Calculated properties

rev-vdW-DF2 gives CF2O(ads) on Cu(111) a ZPE change on adsorption of 0.01 eV, a Bader net charge Q_ads of -0.05 e, a ΔΦ upon adsorption (1 adsorbate per 0.9 nm²) of -0.14 eV and a harmonic ν_max of the adsorbate of 1876 cm-1.